DFT results

IrGe₄(0001)/LaZn(111) | r2SCAN+rVV10 | work of separation per unit area 3.05 J m⁻² | minimum interfacial distance 2.51 Å | contact potential difference Φ(IrGe₄) − Φ(LaZn) 2.08 eV
Fm-3m LaS(100) on P63/mmc Ti2InN(0001), fit 2 | r2SCAN+rVV10 | work of separation per unit area 1.90 J m⁻² | minimum interfacial distance 2.50 Å | contact potential difference Φ(LaS) − Φ(Ti₂InN) -2.85 eV
CsH(100) with a CaMg₂N₂(0001) overlayer | r2SCAN+rVV10 with HSE06 band edges | VBM of CaMg₂N₂ relative to CsH 1.45 eV | CBM of CaMg₂N₂ relative to CsH 1.54 eV
TeO₃(0001) with a Na₂Se(111) overlayer | r2SCAN+rVV10 with HSE06 band edges | VBM of Na₂Se relative to TeO₃ 1.13 eV | CBM of Na₂Se relative to TeO₃ 0.935 eV
Mo₃Te₄(112̄0)/Ru(0001) | r2SCAN+rVV10 | work of separation per unit area 2.31 J m⁻² | minimum interfacial distance 2.60 Å | contact potential difference Φ(Mo₃Te₄) − Φ(Ru) 0.0855 eV
Bi₃Se₄(0001)/Ru(0001) | r2SCAN+rVV10 | work of separation per unit area 2.17 J m⁻² | minimum interfacial distance 2.43 Å | contact potential difference Φ(Bi₃Se₄) − Φ(Ru) -0.468 eV
cubic AcVO₃ (actinium vanadium oxide) (space group #221) | DFT-r2SCAN | formation energy per atom -3.28 eV per atom
BiSe₂(100)/CaB₂O₄(001) | r2SCAN+rVV10 | work of separation per unit area 0.394 J m⁻² | minimum interfacial distance 2.39 Å | dipole potential step across the interface 0.617 eV
tetragonal ordered Hf₀.₅Zr₀.₅N (space group #123) | DFT-PBEsol | V/N 11.6 Å³ per atom
tetragonal BeZnGe₂As₄ (space group #82) | DFT-r2SCAN | V/N 21.1 Å³ per atom
I4/m Ta4N5(100) on R-3m RbSmSe2(11-20) | r2SCAN+rVV10 with HSE06 band edges (remark: this method failed a lab check: a barrier's change between two metals on one substrate; 4f levels left out) | n-type SBH 0.261 eV | p-type SBH 2.25 eV
P63/mmc BaNiO3(11-20) on I4/mmm Ba2ZrO4(001) | r2SCAN+rVV10 | work of separation per unit area 0.738 J m⁻² | minimum interfacial distance 2.44 Å | dipole potential step across the interface 1.05 eV
MgPdF₆(0001) with a BeO(112̄0) overlayer | r2SCAN+rVV10 with HSE06 band edges | VBM of BeO relative to MgPdF₆ 1.26 eV | CBM of BeO relative to MgPdF₆ 6.62 eV
VN(100)/TiO₂(110) (P4₂/mnm) | r2SCAN+rVV10 (remark: this method failed a lab check: work of separation) | work of separation per unit area 1.01 J m⁻²
P63/mmc NiAs(10-10) on Fddd RuGa2(111) | r2SCAN+rVV10 (remark: this method failed a lab check: work of separation) | work of separation per unit area 2.23 J m⁻²
CuGaTe₂(110)/tetragonal BaTiO₃(100) | r2SCAN+rVV10 | work of separation per unit area 0.475 J m⁻² | minimum interfacial distance 1.86 Å | dipole potential step across the interface 0.0592 eV
Pt(100)/Ca₂ZnN₂(001) | r2SCAN+rVV10 (remark: this method failed a lab check: work of separation) | work of separation per unit area 2.03 J m⁻²
Cr(110)/baddeleyite-type HfO₂(111) interface | r2SCAN+rVV10 | interfacial separation 1.54 Å
Pnma SnSe(100) on F-43m InP(110) | r2SCAN+rVV10 with HSE06 band edges | VBM of SnSe relative to InP 0.313 eV | CBM of SnSe relative to InP -0.0862 eV
junction between GaAs and Al₀.₉₃₇₅Ga₀.₀₆₂₅As₀.₆₂₅P₀.₃₇₅, (001) orientation, at the in-plane lattice constant of GaAs | HSE06 + spin-orbit coupling | CBM of Al₀.₉₃₇₅Ga₀.₀₆₂₅As₀.₆₂₅P₀.₃₇₅ relative to GaAs -0.0441 eV | VBM of GaAs relative to Al₀.₉₃₇₅Ga₀.₀₆₂₅As₀.₆₂₅P₀.₃₇₅ 0.683 eV | calculated energy gap of GaAs 1.30 eV | calculated energy gap of Al₀.₉₃₇₅Ga₀.₀₆₂₅As₀.₆₂₅P₀.₃₇₅ 1.94 eV
Zn₂SnO₄(100) [spinel (110)] with a CdZnTe₂(100) [zincblende (110)] overlayer | r2SCAN+rVV10 with HSE06 band edges | VBM of CdZnTe₂ relative to Zn₂SnO₄ 2.22 eV | CBM of CdZnTe₂ relative to Zn₂SnO₄ 0.932 eV
MnPdGe (space group P-62m), (21-31) surface | DFT-r2SCAN | γ_surf 1.18 J m⁻²
R-3m SrCN2(01-12) on P31c Si3N4(10-10) | r2SCAN+rVV10 with HSE06 band edges | VBM of SrCN₂ relative to Si₃N₄ -1.19 eV | CBM of SrCN₂ relative to Si₃N₄ -2.92 eV
junction between Al₀.₄₃₇₅Ga₀.₅₆₂₅As₀.₇₅P₀.₂₅ and Ge, (110) orientation, at the in-plane lattice constant of AlAs₀.₇₅P₀.₂₅ | HSE06 + spin-orbit coupling (remark: this method failed a lab check: barrier for electrons) | CBM of Ge relative to Al₀.₄₃₇₅Ga₀.₅₆₂₅As₀.₇₅P₀.₂₅ -0.296 eV
orthorhombic Mn-Fe-Ga compound MnFeGa (space group #62) | DFT-r2SCAN | formation energy per atom -0.16 eV per atom
Sr₄P₂O(001) with a MgO(100) overlayer | r2SCAN+rVV10 with HSE06 band edges | VBM of MgO relative to Sr₄P₂O -2.76 eV | CBM of MgO relative to Sr₄P₂O 2.02 eV
amorphous SiO2/HfO2 with an oxide layer of 75% Zr and 25% Li | DFT-r2SCAN (remark: a learned potential made the glass) | shift in threshold voltage -0.422 V | additional thickness 2.25 Å | energy relative to the crystalline oxide, normalised per cation 0.112 eV
I4/mmm Ba2ZrO4(001) on Pnma LaYO3(100) | r2SCAN+rVV10 with HSE06 band edges | VBM of Ba₂ZrO₄ relative to LaYO₃ 0.373 eV | CBM of Ba₂ZrO₄ relative to LaYO₃ -1.37 eV
V₃Si(110)/BAsO₄(100) | r2SCAN+rVV10 (remark: this method failed a lab check: work of separation) | work of separation per unit area 3.75 J m⁻²
Hf₃In–amorphous ZrO₂ interface | DFT-r2SCAN (remark: a learned potential made the glass; this method failed a lab check: effective work function on HfO₂) | metal gate effective work function 3.64 eV
La8GeP5 (space group I-4) | DFT-r2SCAN | calculated E_g 0.00 eV
1L-PbI₂/1L-GeSe | r2SCAN+rVV10 with HSE06 band edges (remark: this method failed a lab check: barrier for holes) | VBM of GeSe relative to PbI₂ 1.81 eV